Computed values

Ga2AsN in Cm, No. 8 by r2SCAN meta-GGA -> excess enthalpy over a mechanical mixture of P63mc GaN and P63mc GaAs 202.3 meV per atom